* clean (001) face of TiSi2 in the C54 structure, surface Ti atom (bonded to 8 Si, and to Cl and Al of the adsorbate; 0.1 Å above the adsorbate-free surface's top heavy atom) beside intact adsorbed AlCl3, adsorption density 0.64 nm⁻²: RPBE ΔSCF on r2SCAN+rVV10 geometries (remark: its lab check passed, but had no case like this; the thin slab distorts; the surface is metastable, as it has a lower form; its calibration, in a metal, may not carry over; at best metastable, as a reacted form is lower; a bond of the surface opens) Fermi-referenced Ti 2p3/2 XPS binding energy calibrated to a single measured peak 454.16 eV
* reaction Ru(Me-amd)* → Ru* + Me-amd* on Ru(0001), Me-amd: N,N'-dimethylacetamidinate: optB88-vdW//rev-vdW-DF2 (remark: the same calculation in rev-vdW-DF2 missed its lab check) activation energy (Ea) relative to the adsorbed reactant state 0.22 eV
* amorphous oxide with a metal composition of In:Ga:Zn = 1:3:2, Zn atom (neighbours O at 2.02, 2.07, 2.08, 2.13, 2.19 and 2.33 Å; nearest metal Ga at 2.87 Å), undefected host, quenched structure no. 2: LAK ΔSCF on r2SCAN geometries (remark: not checked against measurements; a learned potential made the glass) Zn 2p core-level binding energy shift relative to the Zn average in the defect-free film -0.43 eV
* polar orthorhombic ZrO2 (space group Pca2_1) with 6.25% of the cations replaced by La and 6.25% by Ta, biaxially strained (+2%) (001) film, one Zr28La2Ta2O64 special quasi-random supercell, monodomain state, direction 1 the long axis and direction 3 the polar axis, with P measured from fluorite: r2SCAN+rVV10 clamped-ion piezoelectric stress constant e33 0.60 C/m², ionic contribution to the piezoelectric coefficient e33 -3.22 C/m², clamped-ion elastic stiffness C33 401 GPa